Calculated properties

Formula  System  Functional  Remark  Vacuum level difference between the polar faces (positive minus negative) [eV]
a free-standing (111) film of 5 cation layers cut from cubic P-43m HfO2  at -6% biaxial strain, bare, held to its symmetry  r2SCAN+rVV10  not checked against measurements; keeps its phase only while its symmetry is held  -0.32
freestanding Hf0.5Zr0.5O2 membrane with (001) faces and 12 cation layers, derived from the polar oIII polymorph (Pca2_1)  polar c axis, layer-by-layer Hf/Zr ordering, coverage of 2 H2O on each face with 1 H⁺ relocated from the positive to the negative face, both per 26 Å²  PBEsol on r2SCAN+rVV10 geometries  not checked against measurements; sensitive to the arrangement of H  0.77
freestanding ZrO2 membrane with (101) faces and 8 cation layers, derived from the polar oIII polymorph (Pca2_1)  polar along c, each face carrying 4 H2O per 37 Å² cell, with 1 H⁺ fewer on the positive face and 1 more on the negative face  PBEsol on r2SCAN+rVV10 geometries  not checked against measurements; some molecules are loosely bound and turn easily; sensitive to the arrangement of H  1.23